Relaxed structures from a DFT study of Sc on Al's site next to a vacancy of Al in AlN (P63mc)

They can include metastable forms and reference structures, such as a clean host or a free molecule. Learned potentials proposed many of the starting structures, and made any amorphous part.

A periodic cell (Al78N80Sc, charge -2, net moment 1 μB), relaxed in HSE06:
159
Lattice="-12.4285 0 0 6.2142 -5.3817 9.9579 -1.5536 13.4542 0" pbc="T T T"
Al -12.414 1.787 0.008
Al -9.315 1.793 0
Al -10.873 4.485 0.001
Al -7.771 4.493 0.006
Al -4.666 4.502 0.014
Al -1.54 4.501 0.017
Al -12.418 7.189 0.03
Al -9.324 7.177 0.006
Al -6.222 7.184 0.008
Al -3.104 7.176 0.009
Al -10.876 9.856 0.027
Al -4.662 9.862 0
Al -1.538 9.856 0.023
N -3.099 1.797 1.846
N -10.875 -0.899 1.882
N -7.758 -0.899 1.877
N -4.66 -0.91 1.89
N -1.555 -0.907 1.897
N -9.317 1.788 1.903
N -6.221 1.799 1.894
N 0.014 1.794 1.909
N -10.869 4.475 1.897
N -7.772 4.487 1.903
N -4.67 4.493 1.911
N -1.54 4.486 1.908
N -9.324 7.165 1.881
N -6.222 7.177 1.905
N -3.11 7.17 1.902
N 0.008 7.179 1.922
N -10.884 9.854 1.921
N -7.767 9.871 1.877
N -4.667 9.859 1.892
N -1.545 9.861 1.917
Al -4.648 0.898 2.436
Al -10.868 11.643 2.445
Al -10.87 0.886 2.491
Al -7.76 0.888 2.483
Al -1.563 0.9 2.452
Al -9.318 3.582 2.492
Al -6.219 3.587 2.487
Al -3.106 3.576 2.455
Al 0.007 3.586 2.493
Al -10.864 6.277 2.492
Al -7.781 6.287 2.511
Al -4.667 6.284 2.501
Al -1.551 6.279 2.499
Al -6.231 8.974 2.504
Al -3.111 8.968 2.492
Al -7.765 11.65 2.483
Al -4.664 11.653 2.48
Al -1.552 11.659 2.481
Al -9.319 8.965 2.556
Al 0.011 8.97 2.638
N -9.318 -1.53 4.311
N -9.163 8.88 4.344
N -6.202 -1.796 4.386
N -3.109 -1.791 4.385
N -0.019 -1.773 4.371
N -7.754 0.899 4.385
N -4.658 0.89 4.362
N -1.56 0.903 4.369
N 1.549 0.896 4.394
N -9.315 3.565 4.39
N -6.211 3.579 4.386
N -3.119 3.57 4.367
N 0.003 3.579 4.392
N -7.758 6.239 4.403
N -1.591 6.223 4.379
N 1.57 6.244 4.374
N -4.667 6.277 4.395
N -6.193 8.972 4.393
N -3.168 8.966 4.374
N -0.177 8.873 4.472
Al -0.011 7.12 4.942
Al -1.615 9.871 4.946
Al -7.711 -0.891 5.014
Al -4.659 -0.899 4.968
Al -1.566 -0.888 4.969
Al 1.502 -0.897 5.015
Al -9.315 1.777 4.982
Al -6.199 1.792 4.966
Al -3.115 1.787 4.96
Al -0.008 1.791 4.97
Al -7.765 4.47 4.982
Al -4.66 4.484 4.965
Al -1.569 4.457 4.971
Al 1.564 4.474 4.981
Al -9.326 7.208 4.974
Al -6.229 7.181 4.975
Al -3.104 7.179 4.968
Al -7.792 9.839 4.976
Al -4.678 9.868 4.984
N -0.165 -3.472 6.825
N 0.016 6.965 6.82
N -6.162 -3.582 6.884
N -3.13 -3.58 6.884
N -4.662 -0.891 6.875
N -1.579 -0.856 6.872
N 1.546 -0.884 6.898
N -7.729 -0.848 6.893
N -6.2 1.806 6.87
N -3.121 1.793 6.866
N -0.003 1.789 6.872
N 3.118 1.781 6.886
N -1.574 4.437 6.871
N 1.579 4.433 6.88
N -7.76 4.469 6.883
N -4.659 4.486 6.868
N -9.313 7.159 6.891
N -6.209 7.169 6.885
N -3.1 7.178 6.876
N 3.276 -3.467 7.16
Sc 0.065 9.004 7.177
Al -6.211 -1.805 7.472
Al -3.111 -1.789 7.462
Al -0.035 -1.756 7.474
Al 3.146 -1.736 7.506
Al -7.744 0.919 7.483
Al -4.663 0.894 7.468
Al -1.566 0.915 7.465
Al 1.551 0.905 7.476
Al -6.204 3.591 7.471
Al -3.122 3.576 7.468
Al 0 3.582 7.459
Al 3.124 3.57 7.478
Al -1.553 6.236 7.45
Al 1.577 6.23 7.461
Al -7.767 6.27 7.465
Al -4.654 6.277 7.463
Al -9.268 8.981 7.461
Al -6.208 8.967 7.47
Al -3.133 8.986 7.461
N -1.556 6.265 9.35
N -4.645 -4.488 9.373
N -1.559 -4.484 9.364
N 1.532 -4.499 9.391
N 4.718 -4.515 9.397
N -6.209 -1.794 9.376
N -3.105 -1.791 9.368
N -0.006 -1.778 9.376
N 3.111 -1.718 9.417
N -4.663 0.897 9.367
N -1.556 0.904 9.364
N 1.547 0.915 9.374
N 4.676 0.917 9.382
N -6.205 3.586 9.366
N -3.115 3.583 9.363
N -0.002 3.586 9.358
N 3.117 3.584 9.378
N -7.756 6.259 9.369
N -4.655 6.268 9.368
N 1.562 6.264 9.366
Al 3.115 -3.585 9.816
Al 0.011 -3.593 9.939
Al -6.211 7.171 9.946
Al -3.095 7.174 9.938
Al 0 7.18 9.933
Al -1.558 4.482 9.955
Al 3.116 7.164 9.953
